Compound & Case & Method & Remark & Result \\
\hline
bimolecular gas-phase addition [Ta((CH3)3CN)(N(CH3)2)3] + Si2H6 → [Ta(SiH3NC(CH3)3)(N(CH3)2)3(SiH3)] & - & transition-state theory with Eckart tunneling on r2SCAN-D4//ωB97X-D3(BJ) & not checked against measurements; a lower saddle may exist; may be far slower at low pressure & log10 of the rate constant in cm³ molecule⁻¹ s⁻¹ (100 °C, high-pressure limit) -33.2; log10 of the rate constant in cm³ molecule⁻¹ s⁻¹ (200 °C, high-pressure limit) -29.5; log10 of the rate constant in cm³ molecule⁻¹ s⁻¹ (300 °C, high-pressure limit) -27.1; log10 of the rate constant in cm³ molecule⁻¹ s⁻¹ (400 °C, high-pressure limit) -25.3 \\
gas-phase protolysis MoH(NH2)Cp2 + NH3 → Mo(NH2)2Cp2 + H2 & - & transition-state theory with Eckart tunneling on PBE0-D3(BJ)//ωB97X-D3(BJ) & the same calculation in ωB97M-V missed its lab check on rates & log10 of the rate constant in cm³ molecule⁻¹ s⁻¹ (100 °C, high-pressure limit) -38.1; log10 of the rate constant in cm³ molecule⁻¹ s⁻¹ (200 °C, high-pressure limit) -32.9; log10 of the rate constant in cm³ molecule⁻¹ s⁻¹ (300 °C, high-pressure limit) -29.5; log10 of the rate constant in cm³ molecule⁻¹ s⁻¹ (400 °C, high-pressure limit) -27.0 \\
gas-phase reaction Hf(N(CH3)2)4 + SiH3NHSiH3 → Hf(N(SiH3)2)(N(CH3)2)3 + HN(CH3)2 & second reactant: a molecular model of an imide bridge; surface modeled: silicon nitride & transition-state theory with Eckart tunneling on r2SCAN-D4//ωB97X-D3(BJ) & not checked against measurements; overstated, as the saddle lies below the reactants & log10 of the rate constant in cm³ molecule⁻¹ s⁻¹ (100 °C, high-pressure limit) -15.0 \\
formation of RhH(CH2CHCH2)(SH)(CO)2 from Rh(CH2CHCH2)(CO)2 and H2S by gas-phase oxidative addition & - & transition-state theory with Eckart tunneling on CCSD(T)//ωB97X-D3(BJ) & the same calculation in ωB97M-V missed its lab check on rates; may be far slower at low pressure; its basis overbinds saddles with such heavy atoms, so the barrier is probably too low & log10 of the rate constant in cm³ molecule⁻¹ s⁻¹ (100 °C, high-pressure limit) -21.8; log10 of the rate constant in cm³ molecule⁻¹ s⁻¹ (200 °C, high-pressure limit) -20.1; log10 of the rate constant in cm³ molecule⁻¹ s⁻¹ (300 °C, high-pressure limit) -18.9; log10 of the rate constant in cm³ molecule⁻¹ s⁻¹ (400 °C, high-pressure limit) -18.1 \\
gas-phase reaction Ta(CH3O)5 + HI → Ta(CH3O)4I + CH3OH & - & transition-state theory with Eckart tunneling on PW6B95-D3(BJ)//ωB97X-D3(BJ) & the same calculation in ωB97M-V missed its lab check on rates; a lower saddle may exist; overstated, as the saddle lies below the reactants & log10 of the rate constant in cm³ molecule⁻¹ s⁻¹ (100 °C, high-pressure limit) -11.9; log10 of the rate constant in cm³ molecule⁻¹ s⁻¹ (200 °C, high-pressure limit) -12.4; log10 of the rate constant in cm³ molecule⁻¹ s⁻¹ (300 °C, high-pressure limit) -12.7; log10 of the rate constant in cm³ molecule⁻¹ s⁻¹ (400 °C, high-pressure limit) -12.9 \\
gas-phase ligand exchange Rh(hfac)(CO)2 + BH3 → RhH(CO)2 + BH2OC(CF3)(CHC(CF3)(O)) & hfac: hexafluoroacetylacetonate & transition-state theory with Eckart tunneling on PW6B95-D3(BJ)//ωB97X-D3(BJ) & not checked against measurements; one step's saddle wasn't found in DFT; overstated, as the saddle lies below the reactants & log10 of the rate constant in cm³ molecule⁻¹ s⁻¹ (100 °C, high-pressure limit) -9.7; log10 of the rate constant in cm³ molecule⁻¹ s⁻¹ (200 °C, high-pressure limit) -10.4; log10 of the rate constant in cm³ molecule⁻¹ s⁻¹ (300 °C, high-pressure limit) -10.9; log10 of the rate constant in cm³ molecule⁻¹ s⁻¹ (400 °C, high-pressure limit) -11.2 \\
gas-phase abstraction pathway from SiH(CH3)3 + Cl to Si(CH3)3 + HCl & - & transition-state theory with Eckart tunneling on PBE0-D3(BJ)//ωB97X-D3(BJ) & in ωB97M-V at 300 °C it's limited by collisions, so only an upper bound; overstated, as the saddle lies below the reactants & log10 of the rate constant in cm³ molecule⁻¹ s⁻¹ (100 °C, high-pressure limit) -9.3; log10 of the rate constant in cm³ molecule⁻¹ s⁻¹ (200 °C, high-pressure limit) -9.3; log10 of the rate constant in cm³ molecule⁻¹ s⁻¹ (300 °C, high-pressure limit) -9.3; log10 of the rate constant in cm³ molecule⁻¹ s⁻¹ (400 °C, high-pressure limit) -9.2 \\
gas-phase protolysis Ti(NH2)2CpCl + NH3 → Ti(NH2)3Cp + HCl & - & transition-state theory with Eckart tunneling on PW6B95-D3(BJ)//ωB97X-D3(BJ) & the same calculation in ωB97M-V missed its lab check on rates; a lower saddle may exist & log10 of the rate constant in cm³ molecule⁻¹ s⁻¹ (100 °C, high-pressure limit) -26.6; log10 of the rate constant in cm³ molecule⁻¹ s⁻¹ (200 °C, high-pressure limit) -23.6; log10 of the rate constant in cm³ molecule⁻¹ s⁻¹ (300 °C, high-pressure limit) -21.6; log10 of the rate constant in cm³ molecule⁻¹ s⁻¹ (400 °C, high-pressure limit) -20.2 \\